Computed values

Crystal, Space group, Functional, Computed band gap Eg [eV]
AgLiH2F8, "P-1, triclinic", HSE06 hybrid DFT, 3.47